Calculated properties

| formula | symmetry | system | theory | remark | result |
|---|---|---|---|---|---|
| cubic BAs | F-43m | C_As-H_i pair, charge -1, C3v symmetry, local vibrational mode: the 3rd highest of 7 found about its light atoms, 2-fold degenerate | r²SCAN | further local modes may be missing | fraction of the mode's kinetic energy localized on the defect's C atom 0.61; mode KE fraction on one B at 1.64 Å from defect C (max. of 3 values) 0.13; 2nd highest kinetic energy distribution (KED) fraction among the 3 boron atoms 1.64 Å from the defect's carbon 0.13; 3rd highest kinetic energy distribution (KED) fraction among the 3 boron atoms 1.64 Å from the defect's carbon 0.13 |
| Hf1 O2 | Pca2_1 | La_Hf-H_i pair, charge -2, C1 symmetry, local vibrational mode: the 2nd highest of 3 | r²SCAN | - | fraction of the mode's kinetic energy localized on the defect's H atom 0.95; squared amplitude of the normalised mass-weighted eigenvector on one O atom at a distance of 2.27 Å from the defect H 0.03 |
| wurtzite GaN | P63mc | B on Ga's site next to interstitial F, charge -1, C3v symmetry, local vibrational mode: the 4th highest of 7, mostly of atoms other than the defect's F and B | r²SCAN | may lie within the host's longitudinal optical band | squared amplitude of the normalised mass-weighted eigenvector on one N atom at a distance of 2.16 Å from the defect F 0.32; proportion of the vibrational mode's kinetic energy carried by an N neighbour 1.63 Å away from the B of the defect (greater share of 2 such neighbours) 0.12; squared amplitude of the normalised mass-weighted eigenvector on one N atom at a distance of 1.62 Å from the defect B 0.12; mode kinetic energy fraction on N at 1.63 Å from the defect B atom (lower value of 2 such neighbors) 0.10; squared amplitude of the normalised mass-weighted eigenvector on a nearby N atom (highest value among 3 such atoms) 0.09; mode kinetic energy fraction on the 2nd-largest contributor of 3 nearby N atoms 0.09 |
| A-La2O3 | - | H_i defect, charge -1, D3d symmetry, local vibrational mode: the 2nd highest of 3 | r²SCAN | - | fraction of the mode's kinetic energy localized on the defect's H atom 0.80; kinetic energy distribution (KED) fraction for the most strongly contributing of 6 O atoms located 2.56 Å from the defect H 0.03; fractional contribution to the mode's kinetic energy from the 2nd largest contributor of 6 oxygen atoms 2.56 Å from the defect's hydrogen 0.03; mode kinetic energy fraction on O at 2.56 Å from the defect H atom (3rd highest value among 6 such neighbors) 0.03; fraction of the mode's kinetic energy on one O atom 2.56 Å from the defect H (4th largest among 6 such O atoms) 0.03; fraction of the mode's kinetic energy on one O atom 2.56 Å from the defect H (5th largest among 6 such O atoms) 0.03 |
| rhombohedral LaAlO3 | - | N_O-v_La pair, charge +1, C1 symmetry, local vibrational mode: the 2nd highest of 2 found about its light atoms, an asymmetric O-N-O stretch | r²SCAN | - | fraction of the mode's kinetic energy localized on the defect's N atom 0.49; squared amplitude of the normalised mass-weighted eigenvector on one O atom at a distance of 1.37 Å from the defect N 0.18; squared amplitude of the normalised mass-weighted eigenvector on one O atom at a distance of 1.40 Å from the defect N 0.15; angle of the mode eigenvector to the crystallographic c axis at the defect's nitrogen atom 39 ° |
| cubic Y2O3 | Ia-3 | Al_Y-v_O pair, charge 0, C1 symmetry, local vibrational mode: the only one found about its light atoms, mostly of atoms other than the defect's Al | r²SCAN | may lie within the host's longitudinal optical band | squared amplitude of the normalised mass-weighted eigenvector on one O atom at a distance of 1.84 Å from the defect Al 0.18; kinetic energy distribution (KED) fraction for one oxygen atom in the vicinity of the defect 0.17; fraction of the mode's kinetic energy localized on the defect's Al atom 0.07; squared amplitude of the normalised mass-weighted eigenvector on one O atom at a distance of 1.85 Å from the defect Al 0.03 |
| Hf1 O4 Zr1 | Pc | Si_Hf-Ta_Hf pair, polar orthorhombic phase, Hf and Zr in alternate (001) planes, charge +1, C1 symmetry, local vibrational mode: the highest of 3, mainly a stretch of O-Si | r²SCAN | - | squared amplitude of the normalised mass-weighted eigenvector on one O atom at a distance of 1.64 Å from the defect Si 0.51; fraction of the mode's kinetic energy localized on the defect's Si atom 0.34; squared amplitude of the normalised mass-weighted eigenvector on one O atom at a distance of 1.67 Å from the defect Si 0.04; squared amplitude of the normalised mass-weighted eigenvector on one O atom at a distance of 1.69 Å from the defect Si 0.03 |
| Ga1 Sb1 | - | Si_Sb-v_Sb pair, charge 0, C1 symmetry, local vibrational mode: the 2nd highest of 3 | r²SCAN | - | fraction of the mode's kinetic energy localized on the defect's Si atom 0.80; fraction of the mode's kinetic energy on a Ga atom 2.43 Å from the defect's Si atom (larger fraction of 2 such atoms) 0.10; mode KE fraction on one Ga at 2.43 Å from defect Si (lower of 2 values) 0.09; angle of the mode eigenvector to a ⟨110⟩ axis at the defect's silicon atom 5 ° |